RaTa₆O₁₆ (space group Amm2, no. 38) / hybrid DFT (HSE06) / computed Eg^dir: 4.41 eV / computed band gap with SOC: 3.65 eV / computed Eg^dir (with SOC): 4.39 eV